rhombohedral Ir2CuAl4 (R-3m, no. 166), (0001) plane strained biaxially by +1.5%, remaining dimensions unchanged | PET-OMAD-S (machine-learned potential) | energy relative to the unstrained cell: 7.757 meV/atom | mean in-plane stress, positive in tension: 5.558 GPa
monoclinic CrInTe4 (P2/m, no. 10) | vdW-DF-cx | density of states within about 0.4 eV of the Fermi level: 0.516 states/eV per atom | largest spin moment on one atom: 2.585 μB
Lu2SbBi (R-3m) | PBEsol+SOC | density of states within about 0.2 eV of the Fermi level: 0.169 states/eV per atom
hexagonal NaGeBi (P63mc, no. 186) | r²SCAN | density: 5.703 g/cm³ | mean distance to the nearest neighbour: 2.908 Å | lattice constant a: 4.165 Å | lattice constant c: 11.81 Å | mean distance from the Na site to its 13 nearest neighbours: 3.705 Å